Calculated properties

Calculations on CoIn6Bi2 (space group P-62m) with MACE-MPA-0 (machine-learned potential) (remark: without LO-TO splitting) yield a highest phonon wavenumber at q = 0 (without LO–TO splitting) of 162 cm-1.
Calculations on Al2CuNiRu (space group I4mm, No. 107) with DFT-PBEsol (remark: without LO-TO splitting) yield a highest phonon wavenumber at q = 0 (without LO–TO splitting) of 333 cm-1.